crystal & space group & theory & average volume per atom [Å³/atom] \\
\hline
tetragonal Zr2MoAu & P4/mmm & PET-MAD-S 1.6 (machine-learned potential) & 19 \\